Calculated properties

At the HISS level, an arsenic–chlorine defect pair (As_Si–Cl_C) in 4H-SiC (hh configuration (C at an h site, Si at an h site), magnetic moment 1 μB in charge state +1 and 0 μB in charge state 0) (remark: depends on the cell's size; this method missed its lab check) shows a transition level above valence band (+1/0) of 2.96 eV and a transition level below conduction band (+1/0) of 0.73 eV.
At the PBEsol on r²SCAN geometries level, interstitial F (1.6 Å into the electrode from the electrode's outer plane that the polarization points towards; nearest its centre are F at 0.0 Å, Ti at 2.1 Å and Ti at 2.1 Å) in a stack of TiN(111)/o-Hf0.5Zr0.5O2/TiN(111) capacitor with 5.6 excess O atoms/nm² (remark: atoms' shifts narrowly missed their lab check; one small model of the interface; the oxide has a head-to-head domain wall; includes a wider rearrangement of the stack; atoms move off their sites; the defect has rebonded away from its first site) shows an initial-state Ti 2p binding-energy shift caused by the defect (mean over 3 atoms 2.1 Å from the defect's centre) of 0.03 eV, an initial-state N 1s binding-energy shift caused by the defect (one atom 2.3 Å from the defect's centre) of -1.64 eV, an initial-state Ti 2p binding-energy shift caused by the defect (one atom 2.4 Å from the defect's centre) of 0.16 eV, an initial-state Ti 2p binding-energy shift caused by the defect (one atom 2.5 Å from the defect's centre) of 0.03 eV, an initial-state N 1s binding-energy shift caused by the defect (mean over 2 atoms 2.6 Å from the defect's centre) of 0.02 eV and an initial-state N 1s binding-energy shift caused by the defect (one atom 2.7 Å from the defect's centre) of 0.07 eV.
At the r²SCAN+rVV10 level, fluorinated anatase TiO2(101), with 5.2 terminal F and 5.2 bridging F per nm², after adsorbing 1.7 HF per nm² (1.16 nm² surface cell) (remark: a rebuilt layer, which a real surface needn't reach; from a provisional projection) shows a mean ICOHP of the intact back bonds to F, O before the modification (surface Ti bonded to 1 F of the added atoms) of -4.16 eV and a mean ICOHP of the intact back bonds to F, O after the modification (surface Ti bonded to 1 F of the added atoms) of -4.38 eV.
At the harmonic transition-state theory on r²SCAN+rVV10//rev-vdW-DF2 level, the reaction Rh(EtCp)(cod)* → Rh(cod)* + (EtCp)* on Rh(111) precovered with 5.7 NH per nm² (1.57 nm² cell, cod: 1,5-cyclooctadiene) (remark: the same calculation in rev-vdW-DF2 missed its lab check on clean surfaces' barriers; the saddle is mainly another motion than the bond's breaking; the slab's lower magnetic state isn't used; may be too fast, as any rise to the separated fragments isn't counted) shows a log10 of the forward rate constant in s⁻¹ (200 °C) of 3.0, a log10 of the forward rate constant in s⁻¹ (300 °C) of 4.8 and a log10 of the forward rate constant in s⁻¹ (400 °C) of 6.1.